Within B3LYP, A15 Nb3Pb (space group Pm-3n) is found to have a magnetization M of 0.18 μB per atom.